First-principles data

r2SCAN+rVV10 run on single Hf adatom on a free-standing pristine 1T-TiS₂ monolayer (remark: not checked against measurements; a lower state that displaces an atom of the sheet isn't counted) finished: cross-layer diffusion barrier from the global-minimum site = 1.65 eV
HSE06 ΔSCF on r2SCAN+rVV10 geometries run on Si(100)-(2×1) with every dimer capped by one NH₂ and one H, the NH₂ groups aligned on one side of the row, O atom (in H2O, which has no bond to the surface; bonded to 2 H; accepting an H bond from N, donating an H bond to N) of reacted H2O2 (split into H2O (with no bond to the surface) and O (on Si)), at a coverage of 0.85/nm² (remark: not checked against measurements; other products may be lower) finished: ΔBE(O 1s) vs. O bonded to H and O in H₂O₂(g) = -4.39 eV
B3LYP-D4/C-PCM run on first transition state in the aqueous cleavage of the Si-Si bond of Si(OH)F-Si on an edge of a ten-atom cage cut from silicon and capped with H, as on a (100) face (a cluster model of silicon) by HF, 3 further explicit waters, etchant at 1 mol/L, associative path; at this point: Si-F forms and 2 H transfers finished: Si-Si bond distance (bond to the leaving group) = 2.350 Å, imaginary frequency magnitude = 151 cm-1, d(Si–F) of the forming bond = 2.269 Å, ∠(forming bond, bond to LG) = 85 °
optB88-vdW//rev-vdW-DF2 run on cobalt disilicide (210) surface (Fm-3m, cubic), outer planes as cut: Si2/Co/Si2/Co at depths of 0.0/0.6/1.2/1.8 Å (remark: not checked against measurements) finished: WF = 5.12 eV [experiment: CoSi2 (Fm-3m): work function 4.4 eV]
r²SCAN run on zinc monoxide (P6₃mc, hexagonal), interstitial helium at a prismatic stacking fault lying in the (11-20) plane, fault vector 1/2[1-101], defect charge q = 0 finished: Bader charge of He at the lowest-energy site in the fault = -0.04 e, d_min(He–X) at the minimum-energy site in the fault, X = any neighbouring atom = 2.345 Å, Q_Bader(He), far from the fault = -0.05 e, d_NN(He) far from the fault = 2.145 Å, ΔV_rel at a site remote from the fault plane = 3.2 Å^3
r²SCAN run on bulk Si (Fd-3m) containing Ge_Si defects at a site fraction of 1.56% (7.7×10²⁰ cm⁻³), periodic neutral impurities, r2SCAN lattice of the undoped host, spin-orbit coupling neglected (remark: the same calculation in HSE06 missed its lab check) finished: theoretical ΔE_g on doping (host-like band edges) = -0.005 eV
r²SCAN run on am-InGaZnO₄, In atom (bonded to 5 O at 2.07 to 2.18 Å), quenched, defect-free, sample ID 7 (remark: such values missed their lab check, which had only other elements; a learned potential made the glass) finished: indium-115 quadrupolar coupling C_Q = 171 MHz, quadrupolar asymmetry = 0.71
ωB97X-D3(BJ) run on the transition state of the gas-phase ligand exchange IrF6 + Al(C2H5)3 → Ir(C2H5)F5 + Al(C2H5)2F, quartet path, step 1 of 2 finished: aluminum–fluorine distance for the bond that the reaction forms = 1.83 Å, MBO(Al–F) for the bond formed during the reaction = 0.59